Simulation summary

compound, space group, system, method, result
triclinic Ca₃Mg₅Si₈O₂₄, P1, -, hybrid DFT (HSE06), total (electronic + ionic) dielectric constant 7.8
monoclinic YGa₃N₄, Cm, -, DFT (r2SCAN), formation energy from the elements -0.75 eV atom⁻¹
rhombohedral InGeSe₃, R3̄, temperature: 300, Boltzmann equation in r²SCAN+rVV10, "lattice thermal conductivity (κxx + κyy + κzz)/3 at 300 K (r2SCAN, BTE) 3.53 W/m-K; minimum over directions of the lattice thermal conductivity κl at 300 K from r2SCAN Boltzmann transport 1.20 W/m-K; κph anisotropy ratio (max/min, 300 K, r2SCAN-BTE) 3.92; ⟨Γ/ω⟩ (phonon BTE, r2SCAN, 300 K) 1.84 %; proportion of κL due to wave-like phonon tunnelling at 300 K (Boltzmann equation, r2SCAN) 3.29 %"
(112̄0) hexagonal Nb₂Mn₃Al surface, P6₃/mmc, -, DFT (r2SCAN), surface energy per unit area 2.27 J m⁻²